Simulation summary

transition-state theory on r²SCAN+rVV10 predicts that RuO4 adsorbed on OH-covered Cu$_2$O(100) (5.6 bridging OH per nm²), a model for native Cu oxide (1.43 nm² cell, gas at 10 Pa) (remark: not checked against measurements; an electron probably moves on adsorption) has a base-10 logarithm of the equilibrium fractional coverage of the intact adsorbate at 250 °C, without reactions of 0.0.

transition-state theory on HSE06-D3(BJ)//r²SCAN+rVV10 gives the reaction Ru(tmm)(CO)3 → Ru(tmm)(CO)2* + CO (Ru(tmm)(CO)3 = tricarbonyl(trimethylenemethane)ruthenium) at a full inhibitor layer of 3-hexyne (bound by hexyne + H* → C6H11*; 2.5 per nm²), less one molecule per cell, on amorphous HfO$_2$ with 6.7 OH/nm² (1.19 nm² cell, gas at 10 Pa) (remark: not checked against measurements; one patch of a glass that a learned potential made; with estimated vibrations) a log10(r$_{net}$ / s⁻¹) per site at 150 °C, competing reactions neglected of -15.2, a log10(r$_{net}$ / s⁻¹) per site at 250 °C, competing reactions neglected of -12.4 and a log10(r$_{net}$ / s⁻¹) per site at 350 °C, competing reactions neglected of -10.4.

PBE0-D3(BJ) on r²SCAN+rVV10 geometries predicts that the reaction Al-O + HF → Al-F + H-O of one molecule with one Al-O bond in glassy Al$_2$SiO$_5$ (at one 1.8 Å bond picked as typical, with the attacked Al bonded to 4 O, and the leaving O to 1 Si and 2 Al at angles of 92° and 138° to the bond) (remark: barely checked against measurements; a learned potential made the glass; other bonds change too; probably about 0.2 eV too low, to judge by coupled cluster on molecules; the search is unsure in glasses with a metal) has a TS energy (relative to the isolated molecule and bare glass) of 1.26 eV and an activation energy relative to the molecule's lowest-energy state next to the bond of 0.51 eV.

r²SCAN gives an O atom (neighbours Zn at 1.94 Å (which has 4 O), In at 2.07 Å (5 O), In at 2.11 Å (5 O); 2.54 Å from the defect) at interstitial H (charge -1; as H on metal; nearest metals Ga at 1.6 Å, In at 2.2 Å, Zn at 2.5 Å, In at 3.4 Å and Ga at 3.5 Å) in amorphous In-Ga-Zn-O (In:Ga:Zn = 1:1:4) (remark: not checked against measurements; a learned potential made the glass; usually not the lowest form at this charge; includes a lasting rearrangement of the glass; without the cell's charged background, about 0.2 eV higher per unit of positive charge; with the core hole its sign may differ) an initial-state ΔBE(O 1s) vs. the O mean in the defect-free film of -0.43 eV and an initial-state O 1s core-level binding energy shift relative to the same atom in the defect-free structure of -0.42 eV.

RPBE on rescaled PBEsol geometries gives an isolated 0.45 nm thick (111) slab of platinum (Fm-3m, cubic) (2 atomic layers, 300 K, current along [10-1]) (remark: not checked against measurements) a G$_{ball}$/W (ΔE$_F$ = -0.2 eV) of 11.3 G₀/nm, a G$_{ball}$/W (ΔE$_F$ = -0.1 eV) of 12.0 G₀/nm, a G$_{ball}$/W (ΔE$_F$ = +0.1 eV) of 11.2 G₀/nm and a G$_{ball}$/W (ΔE$_F$ = +0.2 eV) of 8.95 G₀/nm.

HSE06 on r²SCAN geometries predicts that a Ga atom (bonded to 5 O; 3.49 Å from the defect) at an O vacancy (charge 0; the missing O was bonded to 1 In and 2 Ga; nearest metals Ga at 1.6 Å, Ga at 1.7 Å, In at 2.2 Å, In at 3.3 Å and Ga at 3.5 Å) in amorphous In-Ga oxide (In:Ga = 1:2) (remark: such values missed their lab check; a learned potential made the glass) has a NQCC C_Q for Ga-71 of -10.3 MHz.

B2GP-PLYP-D3(BJ)//ωB97X-D3(BJ) predicts that gaseous AlH2Cl (name: chlorodihydridoaluminium) has a vertical ionization energy of 11.17 eV and an adiabatic ionisation energy of 10.63 eV.

HSE06-D3(BJ)//r²SCAN+rVV10 gives the reaction O-[C3H9Si]* + RuCp2 → O-Ru(C5H5)* + [C3H9Si]C5H5 (RuCp2 = bis(cyclopentadienyl)ruthenium) at a full inhibitor layer of (dimethylamino)trimethylsilane (bound by SiMe3(NMe2) + H* → SiC3H9* + C2H7N; 2.8 per nm²), less one molecule per cell, on amorphous SiO$_2$ with 4.1 OH/nm² (1.45 nm² cell) (remark: not checked against measurements; a higher saddle may lie on the way; an unconfirmed saddle; one patch of a glass that a learned potential made; the slab has a lower form) a transition-state energy relative to the separated reactants of 3.55 eV and a reaction barrier from the adsorbed state of 4.33 eV.

r²SCAN+rVV10 on rescaled rev-vdW-DF2 geometries predicts that F in place of one Ni atom 5.0 Å below the Ni/Si-terminated NiSi(010) surface (axes b < a < c, F relaxes off the site) (remark: the same calculation in rev-vdW-DF2 missed its lab check on pure metals) has a substitutional defect formation energy E$_f$ (F source: gaseous HF − ½ H$_2$, Ni sink: ferromagnetic solid Ni) of 3.41 eV.

B3LYP-D4/C-PCM with 12 explicit outer waters gives the [Cu(P$_2$O$_7$)(H$_2$O)$_3$]²⁻ anion in water (square pyramidal, doublet, ligand bound by 2 phosphoryl O; ligand, in any protonation state: pyrophosphate) an average Cu–O(phosphoryl) bond length of 1.954 angstrom, a mean Cu–O(aqua) distance of 2.151 angstrom, a number of H-bonds donated to outer-shell waters of 3 and a n$_{HB}$ accepted from outer-shell waters of 11.

a collision-limit estimate on PBE0-D3(BJ) gives the gas-phase reaction Si(tBu)(NMe2)3 → Si(NMe2)3 + tBu (remark: not checked against measurements) a common logarithm of an upper bound on the high-pressure-limit rate constant in s⁻¹ at 200 °C of -12.2, a common logarithm of an upper bound on the high-pressure-limit rate constant in s⁻¹ at 300 °C of -6.4 and a common logarithm of an upper bound on the high-pressure-limit rate constant in s⁻¹ at 400 °C of -2.3.

RPBE//rev-vdW-DF2 predicts that the reaction cyclo[C(CH2CH3)(SiH)CHCHCHCH]* → (EtCp)* + SiH* on Ni-terminated δ-Ni2Si(100) (axes b < a < c) has an activation energy (E$_a$) relative to the adsorbed reactant state of 0.60 eV.

ωB97M-V//ωB97X-D3(BJ) predicts that the gas-phase dissociation triaz → (CH3)2CHNN + NiPr (parent molecule: the neutral radical of the 1,3-diisopropyltriazenido ligand) (remark: not checked against measurements) has a ΔE$_{diss}$(0 K) of 1.68 eV.

r²SCAN with HSE06 band edges predicts that a C-on-O substitution (CO) in ferroelectric orthorhombic zirconia (on the 4a site with 3 Zr + 1 O neighbours at a mean 2.23 Å) (remark: a charge may not be stable; such peaks were too low in GaN) has a luminescence peak if a centre of charge +2 captures a hole radiatively of 1.57 eV.

rev-vdW-DF2 predicts that AlBrI3 adsorbed on Al-terminated Al3Ta(110) (remark: a bond is so stretched that an adsorbate may be little more than its pieces; some starts fell apart, so it may be short-lived) has a shortest Al–Ta bond length between adsorbate and surface of 2.72 angstrom, a shortest adsorbate-surface Al-Al bond length of 2.99 angstrom, a shortest Br–Al bond length between adsorbate and surface of 2.61 angstrom, a shortest I–Al bond length between adsorbate and surface of 2.87 angstrom and a longest Al–I bond in the adsorbed species of 3.17 angstrom.

PBEsol (partly with r²SCAN force constants) + T-matrix and Boltzmann transport predicts that a Si-on-Al substitution (SiAl) in zinc blende aluminum arsenide (F-43m, cubic) (charge +1, no free-carrier scattering, 1e20 defects/cm³) (remark: the same calculation in r2SCAN missed its lab check on dopants that give free carriers; the defect's scattering is probably a little low) has a phonon thermal conductivity at 200 K of 89.6 W/mK, a phonon thermal conductivity at 400 K of 41.4 W/mK and a phonon thermal conductivity at 600 K of 25.7 W/mK.

PBEsol on HSE06 geometries gives an In monovacancy (VIn) in zinc blende indium phosphide (F-43m, cubic) (charge -2, spin 1/2, about C3v symmetry, nucleus: In with 4 P at 2.56 Å, 4.79 Å from the atom with the most spin, mean of 3 alike) (remark: the isotropic part lacks core polarization) a Fermi contact hyperfine parameter a of ¹¹⁵In of -14.1 MHz and an anisotropic ¹¹⁵In hyperfine interaction constant b (A∥ = a + 2b) of -0.33 MHz.

RPBE//rev-vdW-DF2 predicts that SiN adsorbate on Ru/Si-terminated RuSi(110) in the CsCl structure (remark: the same calculation in rev-vdW-DF2 missed its lab check) has a formation energy relative to NH$_3$(g), SiH$_4$(g) and H$_2$(g) of 0.82 eV.

ωB97M-V//r²SCAN+rVV10 predicts that ZrCl$_4$ adsorbed at the bare (101) facet of anatase-phase TiO$_2$ (coverage 0.86 per nm², intact) (remark: not checked against measurements) has an adsorption energy, defined as E(adsorbate/surface) − E(surface) − E(free adsorbate) of -2.76 eV.

harmonic transition-state theory on rev-vdW-DF2 predicts that the reaction Mo(EtCp)2* + O* → Mo(cyclo[C(CHCH3)CHCHCHCH])(EtCp)* + OH* on Mo(110) (remark: this method missed its lab check on barriers; the barrier may be too low, as DFT didn't follow the whole path) has a 200 °C forward rate constant per site at unit coverages, log10(k/s⁻¹) of -8.6, a 300 °C forward rate constant per site at unit coverages, log10(k/s⁻¹) of -5.0, a 400 °C forward rate constant per site at unit coverages, log10(k/s⁻¹) of -2.4 and a log10 of the reverse rate constant in s⁻¹ at 300 °C, per site at unit coverages of 0.2.

r²SCAN with semicore states predicts that an O atom (bonded to 1 In and 3 Zn at 1.92 to 2.33 Å) in amorphous In-Zn oxide (In:Zn = 1:3) (defect-free, quenched sample 3) (remark: such values missed their lab check; a learned potential made the glass) has a ¹⁷O C_Q of 1.90 MHz.

ωB97M-V//ωB97X-D3(BJ) predicts that the gas-phase dissociative ionization e⁻ + GeMe(OMe)3 → Ge(OMe)3 + CH3⁺ + 2 e⁻ (remark: not checked against measurements) has a 0 K thermochemical threshold energy of 13.19 eV.

r²SCAN+rVV10//rev-vdW-DF2 gives Ti/γ-TiAl(110) (Al-terminated) (1.37 nm² cell) (remark: not checked against measurements; the surface itself rearranges; the slab's lower magnetic state isn't used) a mean formation energy per adsorbate at 18.3 per nm², against Ti(s) of 0.13 eV.

transition-state theory on rev-vdW-DF2//r²SCAN+rVV10 gives the reaction Ru(PhEt)(Et-chd) → Ru(PhEt)* + Et-chd* (Ru(PhEt)(Et-chd) = (1-ethyl-1,4-cyclohexadiene)(ethylbenzene)ruthenium) at a full inhibitor layer of butanal (bound by butanal → C4H7O* + ½ H2; 3.8 per nm²) on clean ruthenium (0001) surface (1.57 nm² cell, gas at 10 Pa) (remark: not checked against measurements; a surface atom is drawn up, over an unknown barrier; from a constrained structure, not a true saddle; its electronic state is in doubt; the inhibitors move aside, over an unknown barrier; with estimated vibrations) a log10 of the rate constant from the adsorbed state in s⁻¹ at 250 °C of -37.7.